Calculated properties

compound; space group; method; result
Cs2CaTa2O7; R-3m; a calculation of effective masses (r²SCAN on HSE06's structure, without spin-orbit coupling); "mean hole mass 7.21 mₑ; density-of-states mass of the electrons 0.59 mₑ; electron mass in the lightest direction 0.46 mₑ; electron mass in the heaviest direction 0.68 mₑ; electrons' distance to the next band at their edge 1.23 eV; density-of-states mass of the holes 7.77 mₑ"
HgBr; I4/mmm; r²SCAN, averaged at 300 K; mean hole mass 0.89 mₑ
ordered BiI0.5Br0.5; C2/m; r²SCAN+D4, averaged at 300 K; mean hole mass 0.71 mₑ
ZrMgN2; I41/amd; r²SCAN, averaged at 300 K; mean hole mass 0.60 mₑ
Zn6SiO8; I-42m; a calculation of effective masses (r²SCAN on HSE06's structure, without spin-orbit coupling); "mean hole mass 3.15 mₑ; density-of-states mass of the electrons 0.30 mₑ; electron mass in the lightest direction 0.30 mₑ; electron mass in the heaviest direction 0.32 mₑ; electrons' distance to the next band at their edge 3.02 eV; density-of-states mass of the holes 7.02 mₑ"
Li2TlAlS4; I-4; a calculation of effective masses (r²SCAN on HSE06's structure, without spin-orbit coupling); "mean hole mass 1.49 mₑ; density-of-states mass of the electrons 0.50 mₑ; electron mass in the lightest direction 0.45 mₑ; electron mass in the heaviest direction 0.76 mₑ; electrons' distance to the next band at their edge 1.78 eV; density-of-states mass of the holes 5.27 mₑ"
PdRb2I2Br4; I4/mmm; r²SCAN+rVV10, averaged at 300 K; mean hole mass 1.078 mₑ
Cd3Te2I2; P-4m2; r²SCAN+rVV10, averaged at 300 K; mean hole mass 0.80 mₑ
Ge3SiO8; Cmmm; a calculation of effective masses (r²SCAN on HSE06's structure, without spin-orbit coupling); "mean hole mass 1.39 mₑ; density-of-states mass of the electrons 0.32 mₑ; electron mass in the lightest direction 0.28 mₑ; electron mass in the heaviest direction 0.36 mₑ; electrons' distance to the next band at their edge 3.02 eV; density-of-states mass of the holes 1.37 mₑ"
CdZnO4H4; P-3m1; r²SCAN+rVV10, averaged at 300 K; mean hole mass 1.27 mₑ
Sc4N2S3; C2/m; r²SCAN+rVV10, averaged at 300 K; mean hole mass 0.71 mₑ
Cd5S4Br2; P-4m2; a calculation of effective masses (r²SCAN on HSE06+D3's structure, without spin-orbit coupling); "mean hole mass 1.36 mₑ; density-of-states mass of the electrons 0.22 mₑ; electron mass in the lightest direction 0.21 mₑ; electron mass in the heaviest direction 0.27 mₑ; electrons' distance to the next band at their edge 1.24 eV; density-of-states mass of the holes 2.27 mₑ"
Ga7As5Se2I2; Imm2; r²SCAN+rVV10, averaged at 300 K; mean hole mass 0.84 mₑ
γ-palladous chloride; -; r²SCAN+rVV10, averaged at 300 K; mean hole mass 1.61 mₑ
BiSbI2; C2/m; r²SCAN+D4, averaged at 300 K; mean hole mass 0.74 mₑ
InCrO3; R3c; r²SCAN+U+rVV10, averaged at 300 K; mean hole mass 3.31 mₑ